Computed values

At the r2SCAN+rVV10 level, BeK₄Sb₂ (R3̄m) shows a worst-direction phonon thermal conductivity kph at 300 K (Boltzmann transport, r2SCAN) of 1.11 W/(m K), a mean relative phonon linewidth at 300 K (BTE, r2SCAN) of 3.5 %, a κL anisotropy (max/min) at 300 K from the r²SCAN phonon BTE of 1.02, a phonon mean-free-path at a normalised accumulated thermal conductivity of 0.5 at 300 K (Peierls–Boltzmann equation, r²SCAN) of 17.2 nm, an isotopically pure average lattice thermal conductivity at 300 K (r2SCAN, BTE) of 1.12 W/(m K) and a max. principal κL (300 K, BTE, r2SCAN) of 1.13 W/(m K). At the r2SCAN+rVV10 level, ZnK₄P₂ (R3̄m) shows a worst-direction phonon thermal conductivity kph at 300 K (Boltzmann transport, r2SCAN) of 1.42 W/(m K), a mean relative phonon linewidth at 300 K (BTE, r2SCAN) of 4.3 %, a κL anisotropy (max/min) at 300 K from the r²SCAN phonon BTE of 1.20, a phonon mean-free-path at a normalised accumulated thermal conductivity of 0.5 at 300 K (Peierls–Boltzmann equation, r²SCAN) of 16.4 nm, an isotopically pure average lattice thermal conductivity at 300 K (r2SCAN, BTE) of 1.61 W/(m K) and a max. principal κL (300 K, BTE, r2SCAN) of 1.69 W/(m K).